Calculated properties

DFT-PBEsol run on Sr2ThAg2S5 in C2/m finished: hole mass (harmonic mean over directions) = 0.713 m_e, shear modulus (Hill average) = 23.77 GPa, Young's modulus (Hill average) = 62.03 GPa, Poisson's ratio (Hill average) = 0.305, longitudinal speed of sound in a polycrystal = 3.894 km/s
DFT-PBEsol run on AlGa3Se4Te2 in Cm finished: hole mass (harmonic mean over directions) = 0.728 m_e
HSE06+D3(BJ) run on Hf3S4Se2 in Cm finished: hole mass (harmonic mean over directions) = 0.594 m_e
DFT (r2SCAN) run on HgZnSSe in P63mc finished: hole mass (harmonic mean over directions) = 0.194 m_e
mTASK run on KBrCl2 in P6_3/mmc (remark: doubtful) finished: hole mass (harmonic mean over directions) = 3.042 m_e
DFT-PBEsol run on KLiTe in P6_3/mmc finished: hole mass (harmonic mean over directions) = 0.542 m_e, shear modulus (Hill average) = 14.05 GPa, Young's modulus (Hill average) = 34.03 GPa, elastic constant C11 = 48.67 GPa, elastic constant C12 = 12.98 GPa
DFT (r2SCAN) run on Li2BiSbS4 in P2/m finished: hole mass (harmonic mean over directions) = 0.972 m_e
AK13 run on In5Ga2N7 in I-4m2 finished: hole mass (harmonic mean over directions) = 0.213 m_e
DFT (r2SCAN) run on Sr2La2Ag2SeS5 in Cm finished: hole mass (harmonic mean over directions) = 0.562 m_e, highest zone-centre vibration of the computed cell = 289.8 cm⁻¹, energy of mixing from SrLaAgSe3 and SrLaAgS3 in the C2/m structure = 10.49 meV/atom
DFT-PBEsol run on GaAl2N2P in P2_1 (remark: doubtful) finished: hole mass (harmonic mean over directions) = 0.506 m_e
r2SCAN+D3(BJ) run on Sr2SeI2 in P-3m1 finished: hole mass (harmonic mean over directions) = 0.732 m_e
DFT (r2SCAN) run on GeHf2C3 in P3m1 finished: hole mass (harmonic mean over directions) = 1.411 m_e
DFT-PBEsol run on MgCd2ZnO4 in Imma finished: hole mass (harmonic mean over directions) = 0.751 m_e, shear modulus (Hill average) = 59.70 GPa, Young's modulus (Hill average) = 158.8 GPa, Poisson's ratio (Hill average) = 0.330, longitudinal speed of sound in a polycrystal = 5.795 km/s
WC run on CaSn2S3 in P-3m1 finished: hole mass (harmonic mean over directions) = 0.197 m_e
hybrid DFT (HSE06) run on InGa2BAsP3 in Cm finished: hole mass (harmonic mean over directions) = 0.230 m_e, energy of mixing from InGa2BAs4 and InGa2BP4 in the Cm structure = 33.74 meV/atom
DFT (LDA) run on BaSrLaTaO6 in R3 (remark: doubtful) finished: hole mass (harmonic mean over directions) = 1.868 m_e